{"compound": "PbSr2Ge3Sb3As", "space_group": "Cm, no. 8", "method": "MACE-MPA-0 (machine-learned potential)", "volume [Å³ per atom]": 30.1}